Formula & Method & Remark & Energy required to remove the atom from its most stable site to the free-atom state [eV] & ΔE$_{trap}$ at the deepest site (relative to a pristine-sheet adatom, negative if trapped) [eV] \\
\hline
one B atom on free-standing monolayer 1H-MoS$_{2}$ with a double S vacancy spanning both faces at minimum separation & HSE06-D3(BJ) on r²SCAN+rVV10 geometries & barely checked against measurements & 5.93 & -2.97 \\